Computed values

- AgLiTa₂O₆ (space group R3, rhombohedral), in the unit cell of NaLiTa₂O₆: DFT (PBE) static permittivity 61.1
- CuZn₆O₇ (space group Imm2, orthorhombic): DFT-LDA (remark: doubtful) energy of formation -1.65 eV/atom
- TaWRu (space group P3m1, trigonal): DFT (PBE) volume 16.2 Å³/atom
- Cs2SnClI5 (space group I4mm), at 1 GPa: DFT (PBE) (remark: without LO-TO splitting) top optical phonon 249 cm-1
- TaVMoO₈ (space group Cm, monoclinic), at 7.5 GPa: MACE-MPA-0 (machine-learned potential) volume 13.2 Å³/atom
- TiMoN₂ (space group P3m1, trigonal): PET-OMat-S (machine-learned potential) energy of formation -1.01 eV/atom
- ScPb₂NbO₆ (space group Pmm2, orthorhombic), uniaxial strain ε = -0.8% along [010]: DFT (r2SCAN) energy relative to the unstrained cell 0.499 meV/atom, uniaxial stress, positive in tension -1.348 GPa
- BaSrZr₂O₆ (space group Amm2, orthorhombic), in the unit cell of BaSrTi₂O₆: DFT (PBE) calculated band gap 3.48 eV
- MgZnO2 (space group P3m1), +3% uniaxial strain along [11-20]: DFT (PBEsol) lowest optical phonon at the zone centre (negative if imaginary) 129.3 cm⁻¹, mean electronic relative permittivity 3.836, long-wavelength refractive index (mean over directions) 1.958
- hcp platinum (space group P6₃/mmc, hexagonal): SevenNet-l3i5 (machine-learned potential) energy relative to the fcc structure 31.99 meV/atom
- Al₂AsSb (space group P-4m2, tetragonal): hybrid DFT (HSE06) calculated smallest direct gap 1.438 eV
- CdTeMoO6 (space group P-421m): rev-vdW-DF2 mean electron mass 1.56 m_e
- HfSn₂S₅Se, 2D sheet, isotropic in-plane strain of +1.5%: DFT (r2SCAN) mean distance to the nearest neighbour 2.580 Å, height between the outermost atoms 3.063 Å, shortest distance from Se to its first shell of neighbours 2.672 Å, longest distance from Se to its first shell of neighbours 2.771 Å
- CdO (space group Fm-3m): DFT (PBEsol) (remark: doubtful) density of states within about 0.2 eV of the Fermi level 0.051 states/eV per atom
- Ni₄AlSi (space group P-6m2, hexagonal): SevenNet-l3i5 (machine-learned potential) shear modulus (Hill average) 40.75 GPa, Young's modulus (Hill average) 114.2 GPa, elastic constant C11 283.4 GPa, elastic constant C12 215.9 GPa, elastic constant C13 116.2 GPa, elastic constant C33 294.5 GPa
- YAl₃Ga₂N₆ (space group P3m1, trigonal): r²SCAN0 calculated band gap 2.60 eV